Calculated properties

According to r²SCAN, cleavage along the (211) plane of CaF2 (space group Fm-3m) (C1 (fluorite) structure, split between adjacent atomic planes spaced 1.11 Å, Ca and F in the top layer of each half) (remark: on a k-mesh that may miss the band edges) has a calculated energy gap Eg with the separation across the cleavage plane rigidly increased by 1.4 Å of 5.78 eV, a calculated energy gap Eg with the separation across the cleavage plane rigidly increased by 1.9 Å of 5.08 eV, a calculated energy gap Eg with the separation across the cleavage plane rigidly increased by 2.6 Å of 4.42 eV and a calculated energy gap Eg with the separation across the cleavage plane rigidly increased by 3.6 Å of 3.97 eV.

At the r²SCAN level, AlN (space group P63mc) (wurtzite structure, in tension along [10-11], other stresses relaxed) (remark: on a k-mesh that may miss the band edges) shows a calculated band gap at 0% tensile strain of 4.93 eV, a calculated band gap at 1% tensile strain of 4.89 eV, a calculated band gap at 2.5% tensile strain of 4.79 eV, a calculated band gap at 5% tensile strain of 4.58 eV, a calculated band gap at 7.5% tensile strain of 4.32 eV and a calculated band gap at 10% tensile strain of 4.05 eV.

At the r²SCAN level, the Σ25 (430)[001] symmetric tilt grain boundary in diamond-cubic C (remark: from thin grains and few k-points, so it can be tenths of an eV off) shows a calculated band-gap energy of 3.32 eV.

According to r²SCAN, ZrO2 (space group P42/nmc) (tetragonal structure, in shear on (011) along [100], other stresses relaxed) (remark: on a k-mesh that may miss the band edges) has a calculated bandgap under a shear strain of 0% of 4.59 eV, a calculated bandgap under a shear strain of 1.4% of 4.59 eV, a calculated bandgap under a shear strain of 2.4% of 4.60 eV, a calculated bandgap under a shear strain of 3% of 4.60 eV, a calculated bandgap under a shear strain of 3.5% of 4.61 eV and a calculated bandgap under a shear strain of 3.9% of 4.62 eV.

At the HSE06 on r2SCAN geometries level, ordered Fe-for-Ga substitution (1 per 8 Ga sites) in GaN (space group P63mc) (wurtzite phase, neutral Ga7FeN8 cell with P3m1 symmetry, under uniaxial tensile stress in the [0001] direction) (remark: on a coarse k-mesh that may miss the band edges) shows an Eg at the highest stress reached in r2SCAN (highest filled to lowest empty state, 0 if the impurity supplies carriers) of 1.46 eV.

According to GGA-PBEsol, the diamond-cubic Si Σ3 (110)/(114)[1-10] ATGB (remark: from thin grains and few k-points, so it can be tenths of an eV off; may depend on the cell's size) has a calculated band-gap energy of 0.39 eV.

At the HSE06 on r2SCAN geometries level, an ordered alloy with Be on 1 of 8 Ga sites in GaAs (space group F-43m) (neutral Ga7BeAs8 cell of symmetry F-43m, in shear on (111) along [11-2], other stresses relaxed) (remark: on a coarse k-mesh that may miss the band edges) shows an Eg at the highest stress reached in r2SCAN (highest filled to lowest empty state, 0 if the impurity supplies carriers) of 0.00 eV.

At the r²SCAN level, BN (space group F-43m) (tensile axis ∥ [111], all other σij = 0) (remark: on a coarse k-mesh that may miss the band edges) shows an Eg at σ_max(r2SCAN) of 4.68 eV.